Computed values

crystal; space group; case; functional; remark; hole mass (harmonic mean over directions) [m_e]
C8GeSi7; P3m1; uniaxial [0001] strain of -2.25%, laterally clamped; r2SCAN; -; 0.671
TiSi3O8; Fmm2; on the lattice of GeSi3O8; PBEsol; doubtful; 1.567